First-principles data

Compound	Symmetry	Functional	Result
monoclinic InGaS2Te	Cc	PBEsol	G_VRH 13.91 GPa; polycrystalline Young's modulus (Hill) 34.27 GPa; highest Gamma-point phonon wavenumber of the calculated cell 361.1 1/cm; ΔH_mix relative to Ga2S2Te (I41md) and In2S2Te (I41md) -0.900 meV atom⁻¹; ν_VRH 0.232; longitudinal wave speed cL in a polycrystal 2.994 km/s
monoclinic K2CdThTe4	P2/m	PET-MAD-S 1.6 (machine-learned potential)	G_VRH 16.43 GPa; polycrystalline Young's modulus (Hill) 41.04 GPa; ν_VRH 0.249; longitudinal wave speed cL in a polycrystal 3.034 km/s; transverse elastic wave velocity in the polycrystal 1.754 km/s; ΘD (elastic) 175.2 K
orthorhombic TaTiMo2	Cmmm	EAM (force field)	G_VRH 81.79 GPa; polycrystalline Young's modulus (Hill) 215.7 GPa; ν_VRH 0.319; longitudinal wave speed cL in a polycrystal 5.404 km/s; transverse elastic wave velocity in the polycrystal 2.787 km/s; ΘD (elastic) 364.3 K
hexagonal Ti5Nb	P6/mmm	PET-OMat-S (machine-learned potential)	G_VRH 35.84 GPa; polycrystalline Young's modulus (Hill) 97.60 GPa; single-crystal elastic constant C11 182.9 GPa; single-crystal elastic constant C12 103.3 GPa; single-crystal elastic constant C13 64.89 GPa; single-crystal elastic constant C33 226.9 GPa